Computed values

At the LDA on r²SCAN+rVV10 geometries level, a wurtzite-type Al0.67Sc0.33N(0001) capacitor with Ti-terminated TiN(111) electrodes at zero bias (8 cation planes thick, zigzag ordering of the rarer cation, rock-salt TiN electrode strained to the film, abrupt single-domain, Pt substituted for all metal of the first electrode plane at the top interface, P oriented toward the top interface) (remark: the same calculation in HSE06 missed its lab check; the electrode is strained by up to 5.6%; an electrode reconstructed) shows an electron barrier (interface that the polarization points away from) of 0.48 eV, an electron barrier (interface that the polarization points toward) of 1.94 eV, a hole barrier (interface that the polarization points away from) of 2.36 eV and a hole barrier (interface that the polarization points toward) of 0.90 eV.

At the rev-vdW-DF2//r²SCAN+rVV10 level, the etch step (*Si)2(*SiBr)SiBr + F(g) → (*Si)2SiBrF + *SiBr• (F• breaking the Si-Si dimer bond) on Si(100)-(2×1) surface with every surface dimer terminated by one Br per atom (periodic surface cell, 1.18 nm² in area) (remark: not checked against measurements; other bonds change too) shows a reaction energy (from the separated reactants to the product) of -3.32 eV.

At the PBEsol level, Si impurity at the bcc-W Σ19(116)[1-10] STGB (solute concentration at the boundary of 1 atom/0.62 nm²) (remark: only its sign in r2SCAN was checked against measurements) shows a Rice-Wang change in the work of separation per solute atom (negative if embrittling) (solute left where the cleavage finds it) of -0.42 eV.

At the LAK on r²SCAN geometries level, an O atom (bonded to 2 In and 1 Ga; 3.45 Å from the defect) at an O vacancy with one H 2.8 Å away (charge -1; as H on metal; the missing O was bonded to 3 In; the metals nearest to the vacant site are In at 1.9 Å, In at 2.0 Å, In at 2.5 Å, In at 3.1 Å and In at 3.2 Å) in amorphous In-Ga-Zn-O (In:Ga:Zn = 4:2:3) (remark: such values missed their lab check; a learned potential made the glass; metals trap two of the electrons, and in HSE06 such forms are almost never as stable as charge +1) shows a quadrupole coupling C_Q of ¹⁷O of 4.77 MHz.

At the r2SCAN level, Os(i) diffusion in vanadium nitride VN in P-6m2 shows a Bader charge of Os (at the transition state) of 0.35 e, a magnetic moment of Os (at the transition state) of 0 μB, a relaxation volume (at the transition state) of 26.5 Å³, a shortest Os-N distance (at the transition state) of 1.82 Å and a shortest Os-V distance (at the transition state) of 2.09 Å.

At the HSE06-D3(BJ)//r²SCAN+rVV10 level, the ligand transfer F* + Al(CH3)2(OCH3) → OCH3* + AlF(CH3)2, which hands OCH3 to a top Si atom (originally bonded to 3 O and 1 F) on α-cristobalite SiO2(101) with 4.9 F per nm² (1.63 nm² cell) (remark: r2SCAN+rVV10 missed its lab check on barriers; no saddle was found) shows an activation barrier (from the adsorbed state) of 0.85 eV and an overall barrier (largest rise from any state to a later one, desorption included) of 0.85 eV.

At the LAK ΔSCF on r²SCAN geometries level, an O atom (neighbours Ga at 1.81 Å (which has 4 O), Ga at 1.97 Å (6 O), In at 2.16 Å (6 O)) in amorphous In-Ga-Zn oxide (In:Ga:Zn = 2:3:1) (defect-free, quenched sample 4) (remark: not checked against measurements; a learned potential made the glass) shows a core-level O 1s binding-energy shift (relative to its element's mean in the defect-free film) of -0.47 eV.

According to PBEsol, an In interstitial in zinc-blende ZnS in F-43m (in the energetically most favorable arrangement on its migration route) (remark: a rival form or path lies close; not checked against measurements) has a relaxation volume (charge +1, Fermi level at the valence band top) of 32.1 Å³ and a relaxation volume (charge +1, Fermi level at the conduction band bottom) of 40.8 Å³.

At the r²SCAN+rVV10 level, Be-Zr co-doped h-BN-like GaN (4.17% Be, 4.17% Zr of cation sites), constrained to be planar (fully relaxed, single Ga44Be2Zr2N48 SQS) shows an effective coordination number of Ga of 3.5, a mean bond length of Ga of 1.935 Å, an effective coordination number of Be of 3.0, a mean bond length of Be of 1.747 Å, an effective coordination number of Zr of 4.2 and a mean bond length of Zr of 2.073 Å.

According to RPBE on rescaled r²SCAN geometries, a self-supporting film (orientation (0001), thickness 0.67 nm) of Re in P6_3/mmc (3-atomic-layer-thick film) (remark: this method missed its lab check on elements' work functions) has a work function of 4.89 eV.

According to RPBE on rescaled rev-vdW-DF2 geometries, one F dopant at a first-layer Ru lattice site of the Ru(10-11) slab (F displaced from the lattice site after relaxation) (remark: the same calculation in rev-vdW-DF2 missed its lab check on pure metals) has a substitution energy (F taken from gaseous HF minus ½ H2, Ru returned to solid Ru) of 0.35 eV and a segregation energy (from the like site 4.4 Å deep, negative if this site is favored) of -4.33 eV.

At the rev-vdW-DF2 level, an ordered monolayer of C6H6O (R-OH → RO* + H*, R = phenyl, H* on a surface anion) on bare RuO2(110) (2.55 molecules per nm², 1 per cell) (remark: this kind of calculation missed its lab check; r2SCAN+rVV10's magnetism here may be an artefact; such tilts were far too large; without spin, though the layer may be magnetic) shows a tilt of the tails from the surface normal of 62 degrees.

At the LAK on r²SCAN geometries level, an O atom (bonded to 1 In and 2 Ga; 2.64 Å from the defect) at an O vacancy with one H 2.1 Å away (charge -1; as H on metal; the missing O was bonded to 3 Ga; the metals nearest to the vacant site are Ga at 1.7 Å, In at 1.7 Å, Ga at 2.7 Å, Ga at 3.3 Å and Ga at 3.4 Å) in indium gallium oxide (amorphous, 1 In per 1 Ga) (remark: such values missed their lab check; a learned potential made the glass; metals trap two of the electrons, and in HSE06 such forms are almost never as stable as charge +1; includes a lasting rearrangement of the glass) shows a quadrupole coupling C_Q of ¹⁷O of 4.35 MHz.

At the DD-r²SCAN level, Sn on Hf's site next to interstitial N in monoclinic HfO2 in P21/c (in its lowest form at each charge) (remark: the supercell may bias an open shell's anisotropy; not checked against measurements) shows a slope of the formation energy with tensile biaxial strain in the (001) plane (charge 0) of -143 meV/% and a slope of the formation energy with tensile strain under uniaxial stress along [100] (charge 0) of 44 meV/%.

At the DD-PBE0 on HSE06 geometries level, O on As's site next to Si on Ga's site in zinc-blende GaAs in F-43m (charge +1, spin 1/2, about C1 symmetry, nucleus: Ga with 4 As at 2.45 to 2.46 Å, 4.08 Å from the atom with the most spin) (remark: this charge is never the stable one; the isotropic part lacks core polarization) shows an isotropic ⁶⁹Ga hyperfine coupling a of 104 MHz and an axial ⁶⁹Ga hyperfine coupling b (A∥ = a + 2b) of 4.98 MHz.

According to G0W0@ωB97X-D3(BJ)//ωB97X-D3(BJ), gaseous SnMe3(dmae) (name: (2-dimethylaminoethoxo)trimethyltin) (remark: not checked against measurements) has a binding energy of occupied level 8 (counted from the highest, with levels of like energy grouped) of 13.3 eV, a binding energy of occupied level 9 (counted from the highest, with levels of like energy grouped) of 13.5 eV, a binding energy of occupied level 10 (counted from the highest, with levels of like energy grouped) of 13.9 eV, a binding energy of occupied level 11 (counted from the highest, with levels of like energy grouped) of 14.2 eV, a binding energy of occupied level 12 (counted from the highest, with levels of like energy grouped) of 14.4 eV and a binding energy of occupied level 13 (counted from the highest, with levels of like energy grouped) of 14.7 eV.

According to DD-PBE0 on HSE06 geometries, the complex formed by a S substitutional on N and a Fe substitutional on Ga in gallium nitride GaN (charge +1, spin 5/2, about C3v symmetry, nucleus: Ga with 3 N at 1.91 Å and 1 S at 2.26 Å, 3.75 Å from the atom with the most spin, mean of 3 alike) (remark: the isotropic part lacks core polarization) has an isotropic ⁶⁹Ga hyperfine coupling a of -2.21 MHz and an axial ⁶⁹Ga hyperfine coupling b (A∥ = a + 2b) of 0.64 MHz.

At the r2SCAN level, SiC in P6_3mc (wurtzite, (0001)[1-100] shear, all other stress components relaxed) (remark: this method missed its lab check) shows an ideal shear strength (first peak of the true stress) of 36.7 GPa and a ratio of the ideal strength to the shear modulus of 0.222.

At the r²SCAN+rVV10//rev-vdW-DF2 level, the reaction Al(CH3O)(CH3)2* → Al(CH3O)(CH3)* + CH3* on Al-terminated D023-ZrAl3(110) (remark: this method puts whole depositions too far uphill) shows a reaction energy (each species adsorbed separately) of -0.02 eV.

According to r²SCAN+rVV10, (0001)-oriented wurtzite ZnO between shorted (111)-oriented copper electrodes (8 cation layers, mismatch taken up by straining the fcc Cu, abrupt interfaces, no domain walls, layers counted from the electrode the polarization points away from) (remark: not checked against measurements) has a density of states at the Fermi level in cation plane 7 of 0.011 per eV per cation and a density of states at the Fermi level in cation plane 8 of 0.047 per eV per cation.

At the r²SCAN ΔSCF on r²SCAN+rVV10 geometries level, a surface O atom (bonded to 2 Al, and to Si of the adsorbate; 0.3 Å above the adsorbate-free surface's top heavy atom) beside intact adsorbed SiH2(NMe2)2 on clean α-Al2O3(0001) slab (areal coverage of 0.73 per square nanometer) (remark: its lab check passed, but had no case like this; partly dissociated, with a bond stretched by over 18%; a bond of the surface opens) shows a core-level O 1s binding energy (from the vacuum level of the adsorbate-free surface, calibrated to one measured line) of 536.77 eV, a core-level O 1s binding-energy shift (relative to the substrate's own line) of 1.43 eV, an initial-state part of the O 1s shift (relative to the substrate's own line) of 1.35 eV and a final-state (screening) part of the O 1s shift (relative to the substrate's own line) of 0.08 eV.

According to LAK ΔSCF on r²SCAN geometries, an O atom (of a hydroxyl; neighbours Zn at 2.02 Å (which has 5 O), In at 2.19 Å (6 O), In at 2.56 Å (5 O); H at 0.981 Å; 0.98 Å from the defect) at two interstitial H from a split H2 (charge 0; as one H on metal and a hydroxyl; the metals nearest to either H are In at 1.7 Å, Zn at 2.5 Å, Ga at 2.6 Å, In at 2.6 Å and Ga at 3.0 Å) in amorphous In-Ga-Zn-O (In:Ga:Zn = 2:1:1) (remark: a learned potential made the glass; the structure isn't a minimum in HSE06) has a core-level O 1s binding-energy shift (relative to its element's mean in the defect-free film) of 1.62 eV.

At the HSE06 level, La on Zr's site next to interstitial H in HfZrO4 in Pc (polar orthorhombic phase, Hf and Zr in alternate (001) planes, charge -1, spin 1/2, about C1 symmetry, nucleus: Hf with 7 O at 2.04 to 2.25 Å, 3.46 Å from the atom with the most spin) (remark: hardly checked against measurements for such a metal; this charge is never the stable one; the isotropic part lacks core polarization) shows a principal ¹⁷⁷Hf hyperfine value (smallest in size) of 10.6 MHz, a principal ¹⁷⁷Hf hyperfine value (middle in size) of 11.6 MHz and a principal ¹⁷⁷Hf hyperfine value (largest in size) of 11.9 MHz.

At the HSE06 level, F on O's site next to F on O's site in alpha-quartz GeO2 in P3121 (charge -1, spin 1/2, about C1 symmetry, nucleus: F with 1 Ge at 1.83 Å, part of the defect, 1.83 Å from the atom with the most spin) (remark: this charge is never the stable one; in a test radical the isotropic part was over 25% off the all-electron value) shows an isotropic ¹⁹F hyperfine coupling a of -47.7 MHz and an axial ¹⁹F hyperfine coupling b (A∥ = a + 2b) of 24.1 MHz.

At the harmonic transition-state theory on r²SCAN+rVV10//rev-vdW-DF2 level, dissociation of adsorbed SiBr2N(CH3)2 into adsorbed N(CH3)2 and SiBr2 on the (110) surface of tetragonal MoSi2, Mo/Si-terminated (remark: the same calculation in rev-vdW-DF2 missed its lab check on barriers) shows a log10 of the forward rate constant in s⁻¹ (200 °C) of -1.4, a log10 of the forward rate constant in s⁻¹ (300 °C) of 1.1, a log10 of the forward rate constant in s⁻¹ (400 °C) of 2.9 and a log10 of the backward rate constant in s⁻¹ (300 °C, per site at unit coverages) of 0.6.

According to DD-RSH-CAM, a Cr substitutional on Al in YAG (Y3Al5O12) (at the 16a Wyckoff position with 6 O nearest neighbours, average distance 1.92 Å) (remark: less sure for a partly filled d or f shell; the carriers may be the host's own; a charge may not be stable; the host's gap may be too wide; this method missed its lab check) has a transition level above valence band (+3/+1) of 0.67 eV, a transition level below conduction band (+3/+1) of 7.41 eV, a transition level above valence band (0/-1) of 6.74 eV and a transition level below conduction band (0/-1) of 1.34 eV.

According to HSE06 (relaxed in HSE06), interstitial O in amorphous In-Zn oxide (In:Zn = 5:1) (at a site where it rests at charge 0 as a peroxide ion, with O bonded to In at 2.31 Å, In at 2.36 Å, In at 2.42 Å, and O bonded to Zn at 2.06 Å, In at 2.20 Å, In at 2.39 Å, Fermi level at the conduction band minimum, against ½O2) (remark: a learned potential made the glass; not checked against measurements, and a related check on crystals missed; one site in one model) has a formation energy (charge -2) of -0.25 eV.

At the PBEsol on HSE06 geometries level, Ga on Al's site next to Li on Al's site in wurtzite AlN in P63mc (charge 0, spin 1, about Cs symmetry, nucleus: Al with 4 N at 1.86 to 1.89 Å, 1.89 Å from the atom with the most spin, mean of 2 alike) (remark: the isotropic part lacks core polarization) shows an isotropic ²⁷Al hyperfine coupling a of -10.9 MHz and an axial ²⁷Al hyperfine coupling b (A∥ = a + 2b) of 0.43 MHz.

At the PW6B95-D3(BJ)//ωB97X-D3(BJ) level, the gas-phase reaction of (1,3-butadiene)(cyclopentadienyl)rhodium with HBr to form Rh(CH2CHCHCH2)Br and cyclopentadiene (remark: the same calculation in ωB97M-V missed its lab check on activation energies; the saddle lies below the separated products) shows an activation enthalpy at 298 K (from separated reactants, singlet path) of 74.3 kJ/mol.

According to rev-vdW-DF2, an ordered monolayer of the phosphonic acid C12H24F3O3P (R-PO(OH)2 → RPO3H* + ½ H2, R = 12,12,12-trifluorododecyl) on bare Cu(100) (remark: this kind of calculation missed its lab check) has a packing density with the lowest energy per molecule (out of 3.16, 3.94 and 4.51) of 4.51 molecules/nm².

At the ωB97X-D3(BJ) level, the gas-phase ligand exchange CuCl + GeH4 → CuH + GeH3Cl shows a Cu-Cl distance (reacting bond in the first reactant) of 2.08 Å, a Cu-Cl Mayer bond order (reacting bond in the first reactant) of 0.94, a Hirshfeld charge on the Cu in the first reactant of 0.42 e, a Ge-H distance (reacting bond in the second reactant) of 1.53 Å, a Ge-H Mayer bond order (reacting bond in the second reactant) of 0.96 and a Hirshfeld charge on the Ge in the second reactant of 0.24 e.

According to r²SCAN+rVV10, a free-standing (001) film of 6 cation layers cut from polar orthorhombic (Pca21) HfO2 (polar axis c, 1×2 cell, with 2 × (OH⁻ added on the positive face and H⁺ added on the negative face), doped with 1 Al for Hf and 1 F for O per 52 Å² cell, dopants in the middle layers) (remark: not checked against measurements) has a shortest distance from Al to F of 3.87 Å and a mean change in the bond vectors far from the dopants of 0.13 Å.